HSE gives Si_Ga (6-fold site) in yttrium scandium gallium nitride YSc5Ga2N8 (space group Cm) (substitution level 1/6) a computed largest spacing between adjacent energy levels near the Fermi level of 1.588 eV and a computed occupied-unoccupied gap of 0.000 eV.
r2SCANh gives Ga_Ge in Li2PbGeCl6 (space group R3) (substitution level 1/4) (remark: doubtful) a computed largest spacing between adjacent energy levels near the Fermi level of 1.877 eV.
HSE gives In_B in Mg3BN3 (space group P4/mmm) (substitution level 1/8) (remark: doubtful) a computed largest spacing between adjacent energy levels near the Fermi level of 1.123 eV.
HSE gives Sb_Ca in calcium gallium oxide Ca2Ga2O5 (space group Ima2) (substitution level 1/8) a computed largest spacing between adjacent energy levels near the Fermi level of 3.298 eV and a computed occupied-unoccupied gap of 0.000 eV.
r2SCAN-L predicts that a neutral P vacancy (site 2 of 3) in GaAl5P3As3 (space group Pmm2) (24-atom cell) has a computed largest spacing between adjacent energy levels near the Fermi level of 0.778 eV and a computed occupied-unoccupied gap of 0.000 eV.
HSE predicts that S_i^{0} in Cd5S3Se2 (space group C2) (30-atom supercell) has a computed largest spacing between adjacent energy levels near the Fermi level of 1.537 eV and a computed occupied-unoccupied gap of 1.537 eV.
HSE predicts that As_Ga in indium gallium zinc oxide InGaZnO4 (space group R3m) (substitution level 1/4) has a computed largest spacing between adjacent energy levels near the Fermi level of 1.770 eV and a computed occupied-unoccupied gap of 1.770 eV. Experiment gives undoped InGaZnO4 (R-3m) a band gap of 3.5 eV (single crystal).
HSE predicts that Cd_Ga (site 3 of 3) in Ga7P6As (space group R3) (substitution level 1/14) has a computed largest spacing between adjacent energy levels near the Fermi level of 2.114 eV and a computed occupied-unoccupied gap of 0.000 eV.
LDA gives the barium strontium tantalum oxide Ba3SrTa2O9 (space group P-3m1) a computed largest spacing between adjacent energy levels near the Fermi level of 3.425 eV and a computed occupied-unoccupied gap of 3.425 eV.
HSE gives Se_S (site 3 of 4) in lithium molybdenum sulfide LiMoS2 (space group P-1) (substitution level 1/24) (remark: doubtful: the cell isn't fully relaxed) a computed largest spacing between adjacent energy levels near the Fermi level of 1.580 eV and a computed occupied-unoccupied gap of 1.580 eV.
HSE gives La_Ba in BaSrGeO4 (space group P2_1/m) (25% La substitution) (remark: doubtful: the cells may differ in a second way, such as a distortion that only some of them made, so their differences needn't come from the stated change) a computed largest spacing between adjacent energy levels near the Fermi level of 5.033 eV.
GGA-PBEsol gives Li4H4Zn4C4SeO15 (space group Cm) a computed largest spacing between adjacent energy levels near the Fermi level of 3.002 eV and a computed occupied-unoccupied gap of 3.002 eV.